First-principles data

Compound; Space group; System; Functional; Net moment [μB per atom]
CrZn3Zr4; P4/mmm, No. 123; (110) facet, 9.3 Å film; LDA; 0.1